orthorhombic SBT (Cmc2₁, orthorhombic), Bᵢ defect by r2SCAN with HSE06 band edges (remark: a lower state may be missing; a further charge may be stable) => maximum stable charge state 3 e, lowest stable charge state q 0.00 e
(101)-oriented alpha-cristobalite SiO₂ with a silanol number of 4.9 OH/nm2 (all single silanols), reaction O-Ti(C5Me5)(OMe)2* + H2O → O-Ti(C5Me5)(OH)(OMe)* + MeOH (co-reactant's ligand exchange; following O-H* + Ti(C5Me5)(OMe)3 → O-Ti(C5Me5)(OMe)2* + MeOH; the grafted Ti is bonded to one O of the surface), lateral cell size 1.63 nm² by RPBE//r2SCAN+rVV10 (remark: r2SCAN+rVV10 missed its lab check on barriers) => intrinsic activation energy (adsorbed state to transition state) 1.05 eV, energy of the activated complex with the isolated reactants taken as zero 0.76 eV, reverse activation barrier E_a,r with respect to the adsorbed products 0.07 eV, effective barrier with desorption included (largest climb from any state to a later one along the reaction path) 1.05 eV
unmodified ZrN (100) surface, ordered monolayer of the carboxylic acid C13H26O2 (R-COOH → RCOO* + ½ H2, R = dodecyl), 3.82 molecules per square nanometre, with 2 in the computational cell by r2SCAN+rVV10 on rev-vdW-DF2 geometries (remark: not checked against measurements) => SAM formation energy per molecule vs the unfunctionalized surface and gas-phase precursor (negative if exothermic) -4.11 eV, work function of the bare surface 2.29 eV
initially bare TiN(100), after adsorbing 1.4 S per nm², reaction H2S(g) → S(surface) + H2(g), 0.71 nm² cell by rev-vdW-DF2//r2SCAN+rVV10 (remark: not checked against measurements; a rebuilt layer, which a real surface needn't reach) => average reaction energy from zero to this coverage -0.73 eV
extra Y atom in organosilicate glass (SiCOH) whose bridges are one-quarter CH₂, charge q = +1, average of all cells by r2SCAN+rVV10 on r2SCAN geometries (remark: not checked against measurements; the glass is a bond-switching model; a lower path may be missing) => migration barrier over 10 Å from the lowest-energy site 3.24 eV
In-Ga-Zn oxide (amorphous, 2:1:1 metal atomic ratio), O atom (bonded to 3 In and 1 Ga; 3.52 Å from the defect) at interstitial H (charge +1; as a hydroxyl; nearest metals Ga at 2.4 Å, Ga at 2.6 Å, Ga at 2.8 Å, In at 3.1 Å and Zn at 3.1 Å) by r2SCAN (remark: not checked against measurements; a learned potential made the glass; without the cell's charged background, about 0.2 eV higher per unit of positive charge; with the core hole its sign may differ) => initial-state ΔBE(O 1s) vs. the O mean in the defect-free film 0.23 eV, initial-state chemical shift of the O 1s XPS binding energy from the same atom's defect-free value 0.05 eV
Si (silicon), (Fᵢ + Ge_Si) complex, N↑ − N↓ equivalent to 1 μB at q = 0 and 0 μB at q = -1, higher-lying local minimum at q = 0 by HISS + one-dimensional multiphonon theory with HSE06 coupling (remark: one charge is never the lowest (negative U); the pair isn't bound at some charges; other routes probably dominate; such values missed their lab check badly, and real capture can be far faster) => σ_n (direct multiphonon, 300 K, q = 0) 2.8e-23 cm²
decomposition of surface-bound SiH₃N(CH₃)₂ to surface-bound SiH₂N(CH₃)₂ and H on Si-terminated CoSi₂(111) bearing a Cp precoverage of 4.0 per nm², lateral cell area: 1.49 nm² by harmonic transition-state theory on rev-vdW-DF2 (remark: this method missed its lab check on clean surfaces' barriers; an adsorbed state may be short-lived; the layer has a lower arrangement that the search missed; the saddle has no imaginary mode on a rigid slab; the layer rearranges into a higher form than its reference, and a lower one may exist; may be too fast, as any rise to the separated fragments isn't counted) => decadic logarithm of the forward rate coefficient in s⁻¹ at 200 °C -1.2, decadic logarithm of the forward rate coefficient in s⁻¹ at 300 °C 0.8, decadic logarithm of the forward rate coefficient in s⁻¹ at 400 °C 2.2